With LAK on r2SCAN geometries, we obtain for an O atom (bonded to 3 In and 1 Zn; 2.95 Å from the defect) at an O vacancy holding two H (charge +2; as one H on metal and a hydroxyl; the missing O was bonded to 3 In; nearest metals In at 2.1 Å, In at 2.1 Å, In at 2.3 Å, In at 3.4 Å and In at 3.6 Å) in amorphous oxide of In and Zn in the atomic ratio 5:1 (remark: such values missed their lab check; a learned potential made the glass; includes a lasting rearrangement of the glass) a quadrupole coupling C_Q of ¹⁷O of -2.74 MHz.
With CCSD(T)//ωB97X-D3(BJ), we obtain for the gas-phase dissociative ionization e⁻ + GeH2(SMe2) → GeH2⁺ (as loosely held pieces) + Me2S + 2 e⁻ (remark: not checked against measurements) a thermochemical threshold energy at 0 K of 9.84 eV.
With B2GP-PLYP-D3(BJ)//ωB97X-D3(BJ), we obtain for the gas-phase dissociation SiMeCl → SiMe + Cl (remark: not checked against measurements) a bond dissociation energy at 0 K of 4.48 eV.
With DFT (r2SCAN), we obtain for a dangling bond on nitrogen bridging two silicon atoms, with fluorine introduced, near the interface of a Si$_{3}$N$_{4}$ film on (001)-oriented Si (0.6 Å from interface 2 on the amorphous Si$_{3}$N$_{4}$ side) (remark: one site in one model; shallow levels aren't counted; a lower structure may be missing) a stable charge across the gap of Si of 0.00 e.